Simulation summary

Crystal  Case  Method  Remark  In 1s BE shift (initial state only) vs. mean In BE of the defect-free film [eV]  In 1s binding energy shift in the initial-state approximation, relative to the same atom without the defect [eV]
amorphous indium gallium oxide with an atomic In:Ga ratio of 3:1  In atom (bonded to 6 O; 3.96 Å from the defect) at interstitial H (charge +1; as a hydroxyl; nearest metals In at 2.5 Å, In at 2.7 Å, In at 2.9 Å, In at 3.0 Å and In at 3.1 Å)  DFT-r2SCAN  not checked against measurements; a learned potential made the glass; without the cell's charged background, about 0.2 eV higher per unit of positive charge; with the core hole its sign may differ  0.36  0.08
amorphous In-Ga oxide (In:Ga = 2:1)  In atom (bonded to 5 O; to 6 O without the defect; 2.39 Å from the defect) at an O vacancy (charge +2; the missing O was bonded to 3 In and 1 Ga; nearest metals In at 2.4 Å, Ga at 2.5 Å, In at 2.5 Å, In at 2.6 Å and Ga at 3.3 Å)  DFT-r2SCAN  not checked against measurements; a learned potential made the glass; includes a lasting rearrangement of the glass; without the cell's charged background, about 0.2 eV higher per unit of positive charge; with the core hole its sign may differ  0.57  0.41
amorphous In-Ga-Zn oxide (In:Ga:Zn = 10:1:1)  In atom (bonded to 6 O; 3.17 Å from the defect) at interstitial H (charge -1; as a hydroxyl; nearest metals Ga at 2.5 Å, In at 2.7 Å, In at 2.9 Å, In at 2.9 Å and In at 2.9 Å)  DFT-r2SCAN  not checked against measurements; a learned potential made the glass; metals trap two of the electrons, and in HSE06 such forms are almost never as stable as charge +1; without the cell's charged background, about 0.2 eV higher per unit of positive charge; with the core hole its sign may differ  0.06  0.22
amorphous indium zinc oxide with an atomic In:Zn ratio of 1:5  In atom (bonded to 4 O; to 5 O without the defect; 2.42 Å from the defect) at an O vacancy (charge +2; the missing O was bonded to 2 In and 2 Zn; nearest metals In at 2.4 Å, In at 2.5 Å, Zn at 2.6 Å, Zn at 2.6 Å and Zn at 3.4 Å)  DFT-r2SCAN  not checked against measurements; a learned potential made the glass; without the cell's charged background, about 0.2 eV higher per unit of positive charge; with the core hole its sign may differ  0.50  0.30
amorphous In2O3  In atom (bonded to 6 O; 2.86 Å from the defect) at interstitial H (charge -1; as a hydroxyl; nearest metals In at 2.6 Å, In at 2.7 Å, In at 2.8 Å, In at 2.8 Å and In at 2.9 Å)  DFT-r2SCAN  not checked against measurements; a learned potential made the glass; metals trap two of the electrons, and in HSE06 such forms are almost never as stable as charge +1; includes a lasting rearrangement of the glass; without the cell's charged background, about 0.2 eV higher per unit of positive charge; with the core hole its sign may differ  -0.03  -0.01
amorphous indium zinc oxide with an atomic In:Zn ratio of 5:1  In atom (bonded to 5 O; 3.73 Å from the defect) at two interstitial H from a split H2 (charge 0; as one H on metal and a hydroxyl; the metals nearest to either H are In at 1.8 Å, Zn at 2.3 Å, In at 2.6 Å, In at 2.8 Å and In at 3.2 Å)  DFT-r2SCAN  not checked against measurements; a learned potential made the glass; with the core hole its sign may differ  -0.09  0.02
a-InGaZnO (In:Ga:Zn = 3:1:1)  In atom (bonded to 4 O and 1 H; to 5 O without the defect; 2.09 Å from the defect) at an O vacancy holding one H (charge +1; as H on metal; the missing O was bonded to 3 In and 1 Zn; nearest metals In at 2.1 Å, In at 2.2 Å, Zn at 2.2 Å, In at 2.4 Å and Ga at 2.9 Å)  DFT-r2SCAN  not checked against measurements; a learned potential made the glass; without the cell's charged background, about 0.2 eV higher per unit of positive charge; with the core hole its sign may differ  0.25  0.52
amorphous-phase InGaZnO$_{4}$  In atom (bonded to 5 O; 3.80 Å from the defect) at interstitial H (charge +1; as a hydroxyl; nearest metals Ga at 2.5 Å, Ga at 2.5 Å, In at 2.8 Å, In at 2.8 Å and Ga at 3.2 Å)  DFT-r2SCAN  not checked against measurements; a learned potential made the glass; includes a lasting rearrangement of the glass; without the cell's charged background, about 0.2 eV higher per unit of positive charge; with the core hole its sign may differ  -0.03  -0.17
amorphous indium zinc oxide with an atomic In:Zn ratio of 2:1  In atom (bonded to 5 O; 3.81 Å from the defect) at interstitial H (charge -1; as H on metal; nearest metals Zn at 1.6 Å, Zn at 1.8 Å, Zn at 2.9 Å, In at 2.9 Å and In at 3.1 Å)  DFT-r2SCAN  not checked against measurements; a learned potential made the glass; usually not the lowest form at this charge; without the cell's charged background, about 0.2 eV higher per unit of positive charge; with the core hole its sign may differ  0.20  0.06
amorphous In-Ga-Zn oxide (In:Ga:Zn = 3:2:1)  In atom (bonded to 6 O; 3.73 Å from the defect) at an O vacancy (charge +2; the missing O was bonded to 1 In, 1 Ga and 1 Zn; nearest metals In at 2.2 Å, Ga at 2.5 Å, Zn at 2.7 Å, Zn at 2.7 Å and In at 3.5 Å)  DFT-r2SCAN  not checked against measurements; a learned potential made the glass; without the cell's charged background, about 0.2 eV higher per unit of positive charge; with the core hole its sign may differ  -0.34  0.04